Calculated properties

net deposition reaction Ti(C6H6)2 (g) + 2 SiH3CH3 (g) -> TiSi2 (s) + 2 C6H6 (g) + 2 H2 (g) + 2 CH4 (g) by RPBE//rev-vdW-DF2 (remark: this method missed its lab check, putting depositions too far uphill) => electronic reaction energy ΔE_r -2.66 eV, free energy of reaction, ΔG_r, at 200 °C and a partial pressure of 1 bar for each gas -4.14 eV, free energy of reaction, ΔG_r, at 300 °C and a partial pressure of 1 bar for each gas -4.46 eV, free energy of reaction, ΔG_r, at 400 °C and a partial pressure of 1 bar for each gas -4.77 eV